Computed values

L12 Pd3Pt (space group Pm-3m) by DFT (r2SCAN) (remark: doubtful) → DOS near EF (about ±0.4 eV) 1.500 states/eV per atom